Relaxed structures from a DFT study of N on O's site near the interface of amorphous HfO2 on amorphous InGaZn4O7

They can include metastable forms and reference structures, such as a clean host or a free molecule. Learned potentials proposed many of the starting structures, and made any amorphous part.

A periodic cell (Ga11Hf40In11NO156Zn44, charge -1), relaxed in HSE06:
263
Lattice="11 0 0 0 11 0 0 0 26.5684" pbc="T T T"
O 2.998 6.391 0.528
O 10.958 7.126 0.554
In 1.478 2.594 0.832
O 6.811 8.994 0.841
O 9.729 9.514 0.937
Zn 0.115 10.858 1.024
Zn 7.329 7.117 1.091
O 1.917 10.055 1.074
O 6.199 5.528 1.287
Zn 5.894 1.822 1.414
Zn 2.965 8.455 1.364
O 1.265 4.537 1.463
In 7.984 10.542 1.55
O 5.201 10.997 1.468
Zn 4.45 6.099 1.944
O 10.864 1.618 2.02
Zn 3.335 0.101 2.056
O 7.817 1.472 2.239
Zn 10.174 7.918 2.202
O 2.617 1.895 2.434
Zn 5.591 9.152 2.445
O 5.393 3.216 2.624
O 8.877 4.141 2.697
Zn 6.894 4.372 2.703
N 4.239 7.888 2.72
Ga 9.292 2.383 2.76
O 8.416 7.257 2.781
Zn 1.499 5.225 3.221
O 7.064 10 3.552
Zn 0.982 1.854 3.707
In 3.709 3.246 3.74
O 3.448 5.444 3.657
O 0.096 6.515 3.691
O 10.269 9.17 3.946
O 3.883 10.69 3.967
In 9.005 5.713 4.128
Zn 5.714 0.218 4.363
O 1.685 3.535 4.431
Ga 3.756 7.235 4.386
Zn 8.191 8.668 4.394
O 9.912 1.879 4.494
O 7.047 4.883 4.63
O 2.182 8.357 4.722
Zn 10.108 10.948 4.723
Ga 0.397 7.942 4.823
O 1.234 0.333 5.106
O 4.955 2.091 5.064
Ga 2.714 10.075 5.176
Zn 6.298 3.38 5.5
O 8.215 7.204 5.669
O 4.981 7.397 5.75
Zn 0.937 4.617 5.923
O 9.948 4.94 5.864
Zn 9.489 3.042 6.088
Zn 6.462 6.158 6.068
O 8.888 10.46 6.138
O 5.999 10.86 6.35
O 2.123 5.947 6.571
O 10.977 7.921 6.603
Ga 1.144 1.345 6.673
Zn 4.611 1.268 6.773
O 7.711 2.431 6.756
Zn 5.33 9.003 6.779
Ga 7.642 0.523 6.95
O 5.329 4.537 6.923
O 3.381 9.707 6.877
O 0.353 2.95 6.954
In 9.403 6.548 7.319
Zn 10.12 9.562 7.375
O 2.798 1.221 7.463
Zn 3.655 5.277 7.496
Zn 1.778 7.459 7.732
O 0.159 0.223 7.757
O 7.613 5.516 8.022
In 6.556 3.65 8.43
O 6.319 8.345 8.381
O 5.231 2.005 8.502
Ga 2.641 10.447 8.476
Zn 0.633 3.899 8.724
O 10.662 5.591 8.74
O 7.678 0.25 8.758
O 9.364 8.391 8.782
O 3.494 6.867 8.927
O 1.483 9.024 8.863
O 2.585 4.114 8.981
Zn 3.307 2.331 9.221
Ga 0.248 0.911 9.469
Zn 4.607 8.347 9.487
Zn 5.729 0.526 9.623
In 6.713 6.453 9.626
O 4.18 10.241 9.618
O 10.694 2.58 9.827
In 7.679 9.335 9.821
O 2.036 0.721 9.87
O 5.361 4.873 10.067
In 10.921 8.939 10.297
Zn 8.256 1.333 10.443
O 7.365 3.098 10.407
O 10.111 10.87 10.412
In 3.318 5.473 10.486
Ga 10.252 5.922 10.471
O 8.409 6.109 10.893
O 6.049 7.977 10.881
O 4.073 2.066 11.054
O 0.493 7.126 11.082
O 6.895 10.976 11.104
Zn 5.574 3.316 11.375
O 8.918 8.867 11.507
In 3.329 10.961 11.546
Zn 8.414 4.249 11.628
O 10.41 4.546 11.71
Zn 10.758 2.617 11.784
O 1.595 9.784 11.947
O 2.29 4.588 12.103
O 3.709 6.885 12.112
Zn 2.046 7.932 12.166
O 9.076 1.584 12.313
Zn 9.414 10.606 12.271
Zn 2.746 2.655 12.406
Zn 8.295 7.379 12.551
Ga 5.159 7.939 12.597
O 4.716 9.729 12.6
O 1.02 1.812 12.974
Zn 6.377 10.775 12.96
Zn 0.557 5.433 13.069
O 5.141 3.997 13.176
O 6.546 7.026 13.435
O 3.727 0.927 13.469
O 8.17 4.083 13.553
Zn 3.478 5.099 13.635
Zn 1.049 10.841 13.698
O 6.54 1.611 13.797
O 1.393 7.103 13.783
Ga 8.271 2.256 13.886
O 9.554 6.643 13.869
O 10.208 9.954 13.904
Zn 6.481 5.08 13.974
Zn 10.745 8.096 14.349
O 7.188 9.594 14.302
O 2.95 3.185 14.403
O 10.929 4.238 14.618
Zn 4.079 10.257 14.619
Hf 4.804 2.234 14.687
O 4.529 8.2 14.731
O 2.191 9.71 14.891
Hf 1.131 2.666 14.985
O 9.322 1.52 15.202
Hf 9.269 5.226 15.313
Hf 2.591 7.702 15.417
Hf 8.766 10.3 15.416
O 3.108 5.745 15.452
Hf 6.531 7.843 15.538
O 0.982 0.834 15.605
O 7.265 5.881 15.605
O 4.774 0.69 16.029
O 5.098 3.765 16.049
O 8.489 8.326 16.118
O 8.181 3.737 16.219
O 0.664 7.93 16.159
O 7.546 0.457 16.554
O 10.268 9.963 16.674
O 1.834 3.287 16.799
Hf 1.324 10.249 16.87
O 5.41 6.586 17.014
O 5.891 9.111 17.019
Hf 3.38 4.617 17.134
O 9.807 5.995 17.07
Hf 8.736 2.064 17.243
O 2.928 8.767 17.172
Hf 6.611 4.724 17.373
Hf 10.146 7.976 17.498
Hf 5.854 0.08 17.673
O 10.258 3.489 18.042
O 1.952 0.668 18.09
Hf 4.493 7.939 18.179
O 10.17 1.014 18.297
O 7.26 2.891 18.341
O 2.982 6.234 18.308
Hf 0.915 2.278 18.507
O 4.899 4.288 18.494
O 7.711 5.841 18.729
O 0.428 9.303 18.661
O 8.786 8.671 18.909
O 7.51 0.325 19.007
O 4.727 9.896 18.974
O 5.092 1.501 19.198
O 2.334 3.805 19.17
Hf 9.599 5.105 19.156
O 0.212 6.708 19.191
Hf 9.352 10.612 19.593
O 5.644 7.425 19.817
Hf 1.828 5.676 20.049
Hf 4.198 3.241 20.077
Hf 7.233 2.026 20.332
Hf 7.684 7.66 20.252
O 8.677 3.651 20.377
Hf 1.133 8.862 20.433
O 0.658 1.998 20.508
Hf 4.397 0.002 20.574
O 2.746 7.568 20.611
O 10.967 4.654 20.717
O 2.438 10.355 20.677
O 9.004 1.152 20.837
O 9.005 6.395 20.913
O 5.904 3.448 21.089
O 10.89 10.38 21.056
O 3.379 1.696 21.21
O 3.527 4.95 21.183
O 8.371 9.526 21.263
O 6.195 0.544 21.421
Hf 10.048 2.762 21.556
Hf 4.718 7.402 21.663
Hf 1.611 0.795 21.916
O 4.79 9.453 21.862
O 10.992 7.976 22.025
O 6.762 7.959 22.117
O 1.401 5.919 22.28
Hf 10.219 5.911 22.457
O 7.838 2.563 22.636
O 5.733 5.902 22.614
Hf 6.709 10.016 22.636
O 1.683 3.125 22.871
Hf 9.993 9.889 22.902
O 10.83 1.165 22.954
Hf 6.525 4.095 22.963
Hf 2.873 4.586 23.094
O 1.498 9.735 23.077
O 10.303 3.97 23.188
O 3.594 7.396 23.343
O 8.279 5.511 23.419
Hf 1.56 7.688 23.456
O 8.342 10.914 23.517
O 4.598 3.502 23.6
O 8.904 8.288 23.768
O 2.366 0.953 23.856
Hf 7.152 7.112 24.089
O 5.752 0.668 24.231
O 6.202 8.967 24.427
Hf 0.511 2.465 24.512
O 10.955 6.742 24.462
Hf 7.759 1.518 24.603
O 2.408 5.708 24.722
Hf 4.073 1.904 24.855
O 7.175 3.588 24.936
Zn 9.137 4.165 24.881
O 10.743 9.763 24.856
O 9.534 2.142 25.103
O 5.643 6.141 25.212
Hf 1.858 10.417 25.159
O 2.092 8.363 25.291
Hf 3.915 7.12 25.415
O 2.396 2.984 25.538
O 10.994 4.136 25.723
Hf 9.873 8.12 25.66
O 3.72 0.075 25.762
O 8.212 7.024 25.899
Hf 5.614 10.214 25.996
O 0.811 0.976 26.058
Zn 5.927 4.42 26.245
O 7.341 0.401 26.266
O 5.092 2.649 26.38
Hf 1.113 5.682 26.366
O 4.421 8.643 26.497

A periodic cell (Ga11Hf40In11O157Zn44), relaxed in r2SCAN:
263
Lattice="11 0 0 0 11 0 0 0 26.5684" pbc="T T T"
O 7.457 8.952 0.045
O 4.645 8.557 0.411
O 2.874 6.672 0.603
O 0.019 7.317 0.574
In 1.885 2.575 0.728
Zn 1.834 8.297 0.93
Zn 7.205 6.837 1.034
O 9.76 9.618 1.03
Zn 0.048 0.046 1.068
Zn 5.777 1.685 1.086
O 1.817 10.119 1.228
O 1.457 4.527 1.287
O 6.029 5.183 1.419
O 5.42 10.777 1.438
O 5.276 7.877 1.569
In 7.824 10.377 1.655
Zn 4.324 6.084 1.814
Zn 3.49 10.855 1.919
O 0.214 1.794 1.969
O 2.969 1.781 2.332
Zn 10.065 8.014 2.274
O 8.937 4.011 2.631
O 8.374 7.116 2.568
Zn 6.964 4.03 2.685
O 8.701 0.817 2.844
O 5.894 2.396 2.843
Ga 9.653 2.379 2.834
Zn 1.485 5.198 3.068
Zn 5.366 8.834 3.37
O 3.501 5.618 3.502
In 3.945 3.255 3.6
O 0.124 6.53 3.583
O 7.011 9.819 3.583
Zn 1.303 1.776 3.653
O 4.155 10.366 3.822
In 9.014 5.695 4.019
O 10.229 9.158 3.964
Zn 5.815 0.602 4.104
O 1.873 3.594 4.23
Zn 9.787 0.076 4.389
O 7.04 4.852 4.496
O 2.253 8.321 4.488
O 10.323 1.978 4.598
Ga 0.435 7.968 4.74
Zn 8.248 8.868 4.746
Ga 3.398 6.85 4.927
O 1.569 0.344 5.011
O 5.091 7.654 5.11
Ga 2.874 10.008 5.097
O 4.89 2.257 5.184
Zn 6.38 3.425 5.583
O 8.218 7.163 5.629
Zn 1.081 4.599 5.744
O 10.082 4.984 5.773
Zn 6.443 6.258 5.803
O 8.893 10.396 6.034
Zn 9.65 3.084 6.111
O 6.053 10.952 6.15
O 2.439 5.999 6.303
Ga 1.218 1.351 6.541
O 0.107 7.891 6.546
Zn 5.442 9.086 6.613
O 7.837 2.45 6.694
Zn 4.657 1.238 6.781
O 3.49 9.602 6.804
Ga 7.687 0.538 6.866
O 0.593 3.047 6.898
O 5.525 4.814 6.914
In 9.492 6.54 7.269
Zn 10.267 9.597 7.309
O 2.844 1.143 7.45
O 0.078 0.37 7.621
Zn 3.782 5.236 7.614
Zn 1.644 7.341 7.897
O 7.962 5.36 8.174
O 6.327 8.266 8.162
In 6.707 3.642 8.428
Ga 2.696 10.433 8.411
O 5.276 2.068 8.47
O 7.651 0.26 8.679
Zn 0.75 3.955 8.667
O 0.023 5.802 8.669
O 9.421 8.439 8.701
O 1.416 9.12 8.762
O 2.706 4.144 8.929
O 3.401 6.878 8.87
Zn 3.329 2.314 9.198
Zn 4.641 8.33 9.281
Ga 0.268 0.987 9.363
In 6.831 6.446 9.524
Zn 5.749 0.561 9.595
O 4.218 10.23 9.559
In 7.721 9.357 9.732
O 2.045 0.736 9.834
O 10.782 2.682 9.765
O 5.413 4.924 10.043
In 10.947 9.04 10.314
O 10.088 10.993 10.338
Zn 8.291 1.342 10.418
O 7.414 3.114 10.449
Ga 10.371 5.978 10.409
In 3.367 5.499 10.515
O 6.102 8.031 10.706
O 8.525 6.187 10.866
O 4.092 2.097 11.041
O 6.918 0.006 11.075
O 0.56 7.207 11.075
Zn 5.608 3.351 11.364
O 8.961 8.942 11.475
In 3.345 10.98 11.505
Zn 8.48 4.321 11.603
Zn 10.812 2.658 11.725
O 10.482 4.602 11.674
O 1.583 9.826 11.94
O 2.319 4.614 12.134
O 3.748 6.94 12.083
Zn 2.088 7.979 12.166
Zn 9.431 10.683 12.244
O 9.123 1.646 12.301
Zn 2.766 2.667 12.406
Ga 5.244 7.976 12.402
Zn 8.365 7.427 12.51
O 4.737 9.733 12.569
Zn 6.386 10.814 12.929
O 1.024 1.852 12.982
Zn 0.585 5.471 13.073
O 5.157 4.029 13.18
O 6.566 7.103 13.362
O 3.75 0.934 13.468
O 8.205 4.157 13.546
Zn 3.498 5.101 13.681
Zn 1.05 10.894 13.692
O 6.559 1.641 13.796
Ga 8.283 2.32 13.844
O 1.396 7.151 13.779
Zn 6.5 5.157 13.905
O 9.548 6.714 13.895
O 10.199 10.014 13.893
Zn 10.757 8.165 14.33
O 7.136 9.642 14.325
O 2.959 3.195 14.42
O 10.924 4.306 14.647
Zn 4.082 10.267 14.6
Hf 4.818 2.242 14.702
O 4.503 8.262 14.829
O 2.167 9.763 14.909
Hf 1.124 2.715 14.99
O 9.29 1.571 15.198
Hf 9.259 5.297 15.33
Hf 2.57 7.74 15.426
Hf 8.735 10.367 15.393
O 3.081 5.775 15.477
Hf 6.484 7.898 15.519
O 0.958 0.894 15.645
O 7.223 5.94 15.582
O 4.775 0.703 16.05
O 5.076 3.778 16.074
O 8.452 8.386 16.134
O 8.162 3.812 16.243
O 0.624 7.967 16.174
O 7.54 0.476 16.609
O 10.238 10.025 16.652
O 1.812 3.325 16.826
Hf 1.294 10.277 16.88
O 9.774 6.05 17.133
O 5.349 6.555 17.052
O 5.891 9.094 17.084
Hf 8.717 2.115 17.222
Hf 3.356 4.648 17.159
O 2.87 8.763 17.221
Hf 6.555 4.741 17.365
Hf 10.062 8.058 17.473
Hf 5.828 0.066 17.703
O 1.921 0.678 18.13
O 10.224 3.53 18.079
Hf 4.444 7.924 18.21
O 10.094 1.037 18.325
O 7.219 2.86 18.343
O 2.943 6.222 18.395
Hf 0.875 2.29 18.515
O 4.855 4.271 18.534
O 0.322 9.369 18.686
O 7.646 5.845 18.768
O 8.731 8.667 18.969
O 4.657 9.89 18.996
O 7.429 0.252 19.088
O 2.269 3.788 19.236
Hf 9.542 5.133 19.19
O 5.069 1.49 19.26
O 0.224 6.789 19.36
Hf 9.312 10.62 19.615
O 5.534 7.386 19.89
Hf 4.129 3.225 20.109
Hf 1.798 5.652 20.134
Hf 7.164 1.992 20.322
Hf 7.593 7.637 20.278
O 8.619 3.636 20.404
Hf 0.997 8.768 20.436
O 0.55 1.946 20.503
Hf 4.305 10.972 20.596
O 2.655 7.524 20.721
O 2.343 10.281 20.719
O 10.896 4.651 20.782
O 8.93 1.139 20.895
O 8.936 6.391 20.936
O 5.87 3.46 21.097
O 10.797 10.324 21.111
O 3.27 1.672 21.183
O 3.433 4.863 21.331
O 8.281 9.508 21.359
O 6.122 0.515 21.493
Hf 9.991 2.76 21.579
Hf 4.603 7.385 21.753
Hf 1.506 0.759 21.902
O 4.732 9.425 21.874
O 10.851 7.941 22.124
O 6.682 7.878 22.171
O 1.318 5.87 22.431
Hf 10.132 5.864 22.489
O 7.776 2.544 22.719
Hf 6.635 9.966 22.657
O 1.453 3.027 22.799
O 5.534 5.901 22.876
Hf 6.447 4.077 22.954
Hf 9.905 9.882 22.982
O 10.74 1.086 23.061
O 1.303 9.733 23.145
Hf 2.713 4.426 23.232
O 10.127 3.947 23.263
O 8.112 5.503 23.343
O 3.441 7.534 23.406
O 4.532 3.377 23.571
Hf 1.395 7.671 23.55
O 2.546 0.811 23.731
O 8.227 10.878 23.651
O 8.615 8.342 23.974
Hf 7.008 7.037 24.158
O 5.743 0.597 24.324
O 10.844 6.738 24.541
O 5.729 8.764 24.464
Hf 7.761 1.6 24.622
Hf 0.261 2.571 24.557
Hf 4.053 1.75 24.745
O 2.444 5.771 24.831
O 7.027 3.6 24.994
O 10.64 9.661 24.955
Hf 1.776 10.472 25.084
O 2.27 3.08 25.231
Zn 8.895 4.617 25.154
O 9.458 2.088 25.313
Hf 3.916 7.276 25.403
O 2.122 8.473 25.396
O 5.539 6.163 25.472
O 10.774 4.249 25.746
O 3.711 10.917 25.822
O 8.268 6.483 25.89
Hf 9.467 8.287 25.89
O 0.867 1.043 26.004
Hf 5.75 10.189 26.009
Zn 5.714 4.329 26.257
Hf 0.977 5.715 26.288
O 7.195 0.713 26.479
O 4.645 2.677 26.456
